Calculated properties

Nb2Ga3Al3 (P-4m2); DFT (r2SCAN); unit-cell parameter a: 3.804 angstrom; c-axis lattice parameter: 8.589 angstrom
tetragonal SiS2 (#122), Pd_Si, on 1 of 8 sublattice sites; DFT (r2SCAN); unit-cell parameter a: 5.667 angstrom; c-axis lattice parameter: 8.461 angstrom; mean dopant-site bond length (CN = 4): 2.286 angstrom; change in average atomic volume: 1.639 %
ordered In0.25Ga0.75P0.25As0.75 (#1), Se_As (next to 2 Ga and 2 In), on 1 of 12 sublattice sites; DFT (r2SCAN); unit-cell parameter a: 4.055 angstrom; b-axis length: 7.027 angstrom; c-axis lattice parameter: 7.067 angstrom; mean dopant-site bond length (CN = 4): 2.612 angstrom; change in average atomic volume: 1.282 %
hexagonal LiO (#194), Cr_Li (site 1 of 2), on 1 of 36 sublattice sites; DFT (r2SCAN); unit-cell parameter a: 3.092 angstrom; c-axis lattice parameter: 7.712 angstrom; mean dopant-site bond length (CN = 6): 1.940 angstrom; change in average atomic volume: 0.251 %
ζ′-SnAu5, vanadium on the Sn site, on 1 of 4 sublattice sites; DFT (r2SCAN); unit-cell parameter a: 5.074 angstrom; c-axis lattice parameter: 14.61 angstrom; mean dopant-site bond length (CN = 12): 2.886 angstrom; change in average atomic volume: -1.506 %
Zn2CdMg3O6 (#25), Al_Zn (site 1 of 2), on 1 of 8 sublattice sites; DFT (r2SCAN); unit-cell parameter a: 3.266 angstrom; b-axis length: 3.270 angstrom; c-axis lattice parameter: 13.98 angstrom; mean dopant-site bond length (CN = 4): 1.793 angstrom; change in average atomic volume: -0.273 %
La4SiAs2Se (#10), P_Si, 12.5% P substitution; DFT (r2SCAN); unit-cell parameter a: 7.578 angstrom; b-axis length: 4.374 angstrom; c-axis lattice parameter: 7.585 angstrom; mean dopant-site bond length (CN = 6): 3.066 angstrom; change in average atomic volume: -0.289 %
Cu4NiCo7 (#156), Pd_Co (site 4 of 7), 4.76% Pd substitution; DFT (r2SCAN); unit-cell parameter a: 2.495 angstrom; c-axis lattice parameter: 24.61 angstrom; mean dopant-site bond length (CN = 12): 2.527 angstrom; change in average atomic volume: 1.435 %
Be2CsI5 (#5), Te_I (site 1 of 3), on 1 of 20 sublattice sites; hybrid DFT (HSE06); unit-cell parameter a: 12.18 angstrom; b-axis length: 6.270 angstrom; c-axis lattice parameter: 8.535 angstrom; mean dopant-site bond length (CN = 2): 2.415 angstrom; change in average atomic volume: 0.603 %
SnScO2 (#166); DFT (r2SCAN); unit-cell parameter a: 3.205 angstrom; c-axis lattice parameter: 20.06 angstrom
In2Sc2Y3N7 (#160), Ca_Y (site 1 of 3), on 1 of 9 sublattice sites; DFT (r2SCAN); unit-cell parameter a: 3.356 angstrom; c-axis lattice parameter: 56.44 angstrom; mean dopant-site bond length (CN = 6): 2.454 angstrom; change in average atomic volume: -0.010 %
Co4LaB (#191), Sr_La (20-fold site), on 1 of 6 sublattice sites; DFT (r2SCAN); unit-cell parameter a: 5.165 angstrom; c-axis lattice parameter: 6.738 angstrom; mean dopant-site bond length (CN = 20): 3.177 angstrom; change in average atomic volume: 0.579 %
Zr3GeN (#63), Hf_Zr (14-fold site), on 1 of 18 sublattice sites; DFT (r2SCAN); unit-cell parameter a: 3.493 angstrom; b-axis length: 11.19 angstrom; c-axis lattice parameter: 8.622 angstrom; mean dopant-site bond length (CN = 2): 2.226 angstrom; change in average atomic volume: -0.244 %
AlTi5HfC3 (#160), Zr_Hf, on 1 of 4 sublattice sites; DFT (r2SCAN); unit-cell parameter a: 3.068 angstrom; c-axis lattice parameter: 50.61 angstrom; mean dopant-site bond length (CN = 12): 3.112 angstrom; change in average atomic volume: 0.219 %
In2Zr8C3N3 (#164); DFT (r2SCAN); unit-cell parameter a: 3.322 angstrom; c-axis lattice parameter: 25.51 angstrom
TiSiC2 (#186), Zr_Ti, on 1 of 8 sublattice sites; DFT (r2SCAN); unit-cell parameter a: 3.198 angstrom; c-axis lattice parameter: 10.75 angstrom; mean dopant-site bond length (CN = 4): 2.129 angstrom; change in average atomic volume: 1.650 %
NiV7 (#229), Cu_Ni, on 1 of 4 sublattice sites; DFT (r2SCAN); unit-cell parameter a: 5.899 angstrom; mean dopant-site bond length (CN = 8): 2.578 angstrom; change in average atomic volume: 0.421 %
Zn3K2O4 (#15); DFT (r2SCAN); unit-cell parameter a: 14.74 angstrom; b-axis length: 6.359 angstrom; c-axis lattice parameter: 5.711 angstrom
Au4Pd4Hf (#139); DFT (r2SCAN); unit-cell parameter a: 8.725 angstrom; c-axis lattice parameter: 3.899 angstrom; mass density: 15.58 g/cm^3; mean NN distance: 2.797 angstrom; minimum nearest-neighbour distance: 2.782 angstrom
LiNbO3-type ZnSnO3 (R3c), Au substituting for Sn, 1 in 8; DFT (r2SCAN); unit-cell parameter a: 5.276 angstrom; c-axis lattice parameter: 14.02 angstrom; mean dopant-site bond length (CN = 6): 2.105 angstrom; change in average atomic volume: 0.193 %
Sc4Te4Se (#12), Br_Te (5-fold site), on 1 of 12 sublattice sites; DFT (r2SCAN); unit-cell parameter a: 13.56 angstrom; b-axis length: 4.050 angstrom; c-axis lattice parameter: 9.988 angstrom; mean dopant-site bond length (CN = 5): 3.024 angstrom; change in average atomic volume: -0.529 %
SnZrScC (#164), Lu_Sc, on 1 of 8 sublattice sites; DFT (r2SCAN); unit-cell parameter a: 3.390 angstrom; c-axis lattice parameter: 14.71 angstrom; mean dopant-site bond length (CN = 3): 2.358 angstrom; change in average atomic volume: 0.723 %
Al5Cu3Ir2 (#12), Pd_Cu (10-fold site), on 1 of 12 sublattice sites; DFT (r2SCAN); unit-cell parameter a: 11.88 angstrom; b-axis length: 4.101 angstrom; c-axis lattice parameter: 7.039 angstrom; mean dopant-site bond length (CN = 10): 2.608 angstrom; change in average atomic volume: 0.583 %
Ti2Si3C5 (#8); DFT (r2SCAN); unit-cell parameter a: 10.49 angstrom; b-axis length: 3.158 angstrom; c-axis lattice parameter: 7.877 angstrom; mass density: 3.488 g/cm^3; mean NN distance: 1.916 angstrom; ∠(a, c) of the conventional cell: 118.8 deg